Simulation summary

We ran DFT (r2SCAN) on TcNi2B2(112) surface (space group Pmmn) (spin polarization neglected) and found that its E_surf is 2.2 J m⁻².
We ran r2SCAN+rVV10 on PAt3O4 (space group P2/c) and found that its ΔEf is -1.1 eV per atom.
When ErFe4Si2(130) surface (space group Pnnm) is calculated with DFT (r2SCAN), the E_vac − EF is 4.1 eV.
When FePb2Sb (space group I4/mmm) is calculated with r2SCAN+rVV10, the cell volume per atom is 26 A^3/atom.
We ran r2SCAN+rVV10 on YRhSe3 (space group Pnma) (spin polarization neglected) and found that its cell volume per atom is 21 A^3/atom.
We ran r2SCAN+rVV10 on Co2RhSb3 (space group Pmn21) (remark: the magnetic order is undecided) and found that its maximum on-site magnetic moment is 1.99 μ_B, its μ0M is 0.30 T, its abs(P(EF)) is 30 % and its E(lowest non-FM order) − E(FM) is 0.0 meV per magnetic atom.
We ran r2SCAN+rVV10 on TaMnFe2OsGe(111) surface (space group Cmc21) and found that its E_surf is 2.6 J m⁻².
We ran DD-RSH-CAM on Ca3N2 (space group P63/mmc) and found that its calculated DD-RSH-CAM direct–fundamental gap difference Eg,dir − Eg is 0.77 eV.
We ran DFT (r2SCAN) on the (100) surface of CoSi (space group P21/c) (no spin) and found that its E_surf is 2.0 J m⁻².
We ran DFT (r2SCAN) on Ti3W6Co (space group P4/mmm) and found that its calculated E_gap is 0.0 eV.
When Cu3PdSbSe5 (space group P212121) is calculated with HSE06+D3, the calculated minimum direct band gap is 0.69 eV and the volumetric mass density is 6.80 g cm⁻³.
We ran DFT (r2SCAN) on Ba2OsC2 (space group I4/mmm) and found that its cell volume per atom is 25 A^3/atom.